At the a mean-field microkinetic model on RPBE//rev-vdW-DF2 (worse than guessing on published processes) level, thermal ALD of Mo on Mo(110) from Mo(PhMe)2, then CH3CH2I, then H2 (doses: 10 Pa for 2 s then 100 Pa for 10 s then 100 Pa for 10 s, with 5 s purges) (remark: this model missed its lab check; the model has no sink for the precursor's carbon, so any that stays limits growth; no growth of Mo, with solid Mo2C favoured; that may be false, as this functional puts deposition too far uphill) shows a net Mo GPC at 100 °C of 0.00 atoms/nm², a net Mo GPC at 200 °C of 0.00 atoms/nm², a net Mo GPC at 300 °C of 0.00 atoms/nm² and a net Mo GPC at 400 °C of 0.00 atoms/nm².